Calculated properties

According to transition-state theory on RPBE//r²SCAN+rVV10, the etch step (*Si)GeCl3 + HCl(g) → *SiH + GeCl4(g) (HCl breaking the last Ge-Si back bond) on H-terminated Si(111) (one H per surface Si atom) (1.15 nm² cell) (remark: r2SCAN+rVV10 missed its lab check on barriers) has a log10 of the rate of crossing the barrier in s⁻¹ (from the gas at 1 Torr, per free site, 25 °C) of -39.0, a log10 of the rate of crossing the barrier in s⁻¹ (from the gas at 1 Torr, per free site, 250 °C) of -21.0 and a log10 of the rate of crossing the barrier in s⁻¹ (from the gas at 1 Torr, per free site, 600 °C) of -11.2.